Compound	System	Theory	Remark	W 4f7/2 binding energy (referenced to the Fermi level, calibrated to one measured line) [eV]	Tungsten 4f7/2 core-electron binding energy shift (ΔCEBE) from the same level in the substrate [eV]
clean W(110) surface	surface W atom (bonded to H and 10 W, and to B of the adsorbate; 0.1 Å above the adsorbate-free surface's top heavy atom; one of 2 alike) beside intact adsorbed B2H6, surface concentration Γ = 0.88 nm⁻²	RPBE ΔSCF on r2SCAN+rVV10 geometries	its lab check passed, but had no case like this; partly dissociated, with a bond stretched by over 18%; at best metastable, as a reacted form is lower	31.10	-0.29